DFT results

Compound	Symmetry	Case	Theory	Remark	Result
orthorhombic BaCu4Se3 (barium copper selenide)	Cmcm, no. 63	neutral vacant barium site (Va_Ba), 32 atoms per supercell, pure elements as reference	HSE	doubtful: it includes the strain energy of another functional's geometry	formation energy 5.35 eV
rhombohedral HgZnO2 (mercury zinc oxide)	R-3m, no. 166	(10-10) slab, 5.5 Å thin film	r²SCAN	-	electron affinity 4.99 eV
FeRh2Al8	Immm	(001) surface, 10.7 Å film	HSE	not the ground state	work function 4.58 eV
(110) tetragonal Nb-Co-Al compound NbCo2Al3 surface	P4/mmm, no. 123	8.0 Å thin film	r²SCAN	-	work function 4.56 eV